Computed values

## TaC (space group P-62m)
DFT-r2SCAN results
formation energy per atom: -0.23 eV/atom
measured: TaC (phase not stated): formation enthalpy -144.1 kJ/mol (single crystal, 298.15 K, extrapolated to x = 1 from TaC_x data, oxygen bomb calorimetry)

## Cr₄NiSr₅O₁₄ (space group C2/m)
PBE+U results
formation energy per atom: -2.49 eV/atom

## hexagonal lanthanum(III) oxide (space group P-3m1)
DFT-r2SCAN results
theoretical smallest direct gap: 4.356 eV
measured: La2O3 (C-form, Ia-3): optical gap 5.6 eV (film, onset of strong absorption, UV absorption edge)

## Ag₂Na₂SeTe (space group P4mm)
DFT (LDA) results
remark: doubtful: the gap is so narrow that the bands may be crossed or inverted
theoretical smallest direct gap: 0.025 eV